{"compound": "Cu in place of one Ni atom 0.5 Å below the Ni/Si-terminated NiSi(111) surface", "system": "axes b < a < c", "method": "r2SCAN+rVV10 on rescaled rev-vdW-DF2 geometries", "remark": "the same calculation in rev-vdW-DF2 missed its lab check on pure metals", "ΔE for host + Cu(s) → host with Cu replacing one Ni + Ni(s, ferromagnetic) [eV]": 0.71, "ΔE_seg (this site minus the equivalent site at 4.0 Å depth) [eV]": -0.58}
{"compound": "single Br_Al defect 5.3 Å beneath the Al-terminated Al3Ta(110) surface", "method": "r2SCAN+rVV10 on rescaled rev-vdW-DF2 geometries", "remark": "the same calculation in rev-vdW-DF2 missed its lab check on pure metals", "substitution energy of Br for Al (Br referenced to gas-phase HBr minus ½ H2, Al to solid Al) [eV]": 4.27}
{"compound": "ruthenium in place of an titanium atom in amorphous Ti35Al15N50", "system": "avg. over sites", "method": "PBEsol on r2SCAN geometries", "remark": "not checked against measurements; a learned potential made the glass", "substitution energy with bulk Ru and bulk Ti as reference states [eV]": 3.20}
{"compound": "Cl in place of one Si atom 2.5 Å below the Si-terminated tetragonal WSi2(112) surface", "method": "rev-vdW-DF2", "remark": "this method missed its lab check on pure metals; metastable, as a structure with a displaced host atom lies over 1 eV lower", "substitution energy of Cl for Si (Cl referenced to gas-phase HCl minus ½ H2, Si to solid Si) [eV]": 3.63, "ΔE_seg (this site minus the equivalent site at 4.4 Å depth) [eV]": -0.12}
{"compound": "single Sb-for-Al substitution 4.1 Å under the mixed Al–Co termination of CoAl(110)", "method": "BEEF-vdW on rescaled rev-vdW-DF2 geometries", "remark": "the same calculation in rev-vdW-DF2 missed its lab check on pure metals", "E_form(Sb_Al) with respect to SbH3(g) − 3/2 H2(g) and solid Al [eV]": 0.81}
{"compound": "stepped Mo(321) with one top-plane Mo atom replaced by Al", "method": "r2SCAN+rVV10 on rescaled rev-vdW-DF2 geometries", "remark": "the same calculation in rev-vdW-DF2 missed its lab check on pure metals", "substitution energy E_sub (Al on the Mo site, elemental solid reference states) [eV]": -1.58, "ΔE_seg (this site minus the equivalent site at 4.0 Å depth) [eV]": -1.02}
{"compound": "single Rh_Al defect in the first atomic layer of NiAl(110) (Al/Ni termination)", "method": "rev-vdW-DF2", "remark": "this method missed its lab check on pure metals", "substitution energy E_sub (Rh on the Al site, elemental solid reference states) [eV]": 1.46, "ΔE_seg (this site minus the equivalent site at 4.2 Å depth) [eV]": 0.34}
{"compound": "In-doped W(100) (one substitutional dopant, site 3.1 Å below the surface)", "method": "RPBE on rescaled rev-vdW-DF2 geometries", "remark": "the same calculation in rev-vdW-DF2 missed its lab check on pure metals", "E_form(In_W) with respect to InH3(g) − 3/2 H2(g) and solid W [eV]": 0.30, "ΔE_seg (this site minus the equivalent site at 4.6 Å depth) [eV]": -0.36}
{"compound": "Al-doped Rh(111) (one substitutional dopant, site 4.3 Å below the surface)", "method": "rev-vdW-DF2", "remark": "this method missed its lab check on pure metals", "substitution energy E_sub (Al on the Rh site, elemental solid reference states) [eV]": -1.66}
{"compound": "N in place of one Mo atom 5.0 Å below the Si-terminated tetragonal MoSi2(112) surface", "system": "N relaxes off the site", "method": "RPBE on rescaled rev-vdW-DF2 geometries", "remark": "the same calculation in rev-vdW-DF2 missed its lab check on pure metals", "E_form(N_Mo) with respect to NH3(g) − 3/2 H2(g) and solid Mo [eV]": 5.32}
{"compound": "single P-for-Co substitution 1.9 Å under the mixed Co–Si termination of CoSi2(110)", "method": "r2SCAN+rVV10 on rescaled rev-vdW-DF2 geometries", "remark": "the same calculation in rev-vdW-DF2 missed its lab check on pure metals", "energy to replace one cobalt atom with phosphorus, referred to gaseous PH3 less 3/2 H2 and to ferromagnetic solid cobalt [eV]": 1.19, "ΔE_seg (this site minus the equivalent site at 3.8 Å depth) [eV]": -0.16}
{"compound": "single In-for-Nb substitution 3.3 Å under the terminating Si plane of NbSi2(10-12)", "method": "r2SCAN+rVV10 on rescaled rev-vdW-DF2 geometries", "remark": "the same calculation in rev-vdW-DF2 missed its lab check on pure metals", "E_form(In_Nb) with respect to InH3(g) − 3/2 H2(g) and solid Nb [eV]": 1.98, "ΔE_seg (this site minus the equivalent site at 4.1 Å depth) [eV]": -0.39}
{"compound": "Ag-doped Ta(110) (one substitutional dopant, site 4.6 Å below the surface)", "method": "BEEF-vdW on rescaled rev-vdW-DF2 geometries", "remark": "the same calculation in rev-vdW-DF2 missed its lab check on pure metals", "substitution energy E_sub (Ag on the Ta site, elemental solid reference states) [eV]": 0.91}
{"compound": "In in place of one Ti atom 1.0 Å below the Si-terminated C54-TiSi2(111) surface", "system": "axes a < b < c, In relaxes off the site", "method": "BEEF-vdW on rescaled rev-vdW-DF2 geometries", "remark": "the same calculation in rev-vdW-DF2 missed its lab check on pure metals; the clean surface is partly reconstructed", "E_form(In_Ti) with respect to InH3(g) − 3/2 H2(g) and solid Ti [eV]": 0.04, "ΔE_seg (this site minus the equivalent site at 4.7 Å depth) [eV]": -2.34}
{"compound": "B in place of one Si atom 2.6 Å below the Si-terminated MnP-type RhSi(011) surface", "system": "axes b < a < c", "method": "rev-vdW-DF2", "remark": "this method missed its lab check on pure metals", "E_form(B_Si) with respect to BH3(g) − 3/2 H2(g) and solid Si [eV]": 0.71, "ΔE_seg (this site minus the equivalent site at 4.2 Å depth) [eV]": -0.08}
{"compound": "sodium in place of an ruthenium atom in amorphous Ru37Ta37N26", "system": "avg. over sites", "method": "DFT-r2SCAN", "remark": "not checked against measurements; a learned potential made the glass; only 2 sites gave a value", "substitution energy with bulk Na and bulk Ru as reference states [eV]": 2.08}